DFT results

HSE06 run on orthorhombic HgCd₂PbSe₄ in Fmm2, No. 42 finished: mean atomic volume = 31.7 Å³ per atom
HSE06 run on rhombohedral GdKSSe in R3m, No. 160, on the lattice of KLaSSe finished: calculated band gap = 2.97 eV
PET-OMat-S (machine-learned potential) run on orthorhombic FeLuSi in Pnma, No. 62 finished: mean atomic volume = 15.8 Å³ per atom
PBEsol run on tetragonal GaFe₅ in P4/mmm, No. 123, on the lattice of Fe5Si (remark: doubtful: it relaxed to a cell whose proportions differ from the given one's by over 8%) finished: density of states within about 0.2 eV of the Fermi energy = 1.177 states/eV per atom, spin polarization near E_F = 16.48 %, G_H = 100.8 GPa, modulus of elasticity (Hill average) = 262.2 GPa, c11 = 282.6 GPa, c12 = 159.0 GPa
LDA run on tetragonal InCuPd₂ in P4/mmm, No. 123 finished: density of states within about 0.2 eV of the Fermi energy = 0.200 states/eV per atom, average Fermi velocity = 6.468 10⁵ m/s
SCAN run on monoclinic Sn₂Ni₃Cu₂ in C2/m, No. 12, at 6 GPa finished: density of states within about 0.2 eV of the Fermi energy = 0.537 states/eV per atom
HSE06 run on rhombohedral BiLi₂TlCl₆ in R3̄, No. 148 finished: electron effective mass = 0.79 m_e
PBEsol run on hexagonal BiCdBa₆Sb in P6̄, No. 174 finished: density of states within about 0.2 eV of the Fermi energy = 0.718 states/eV per atom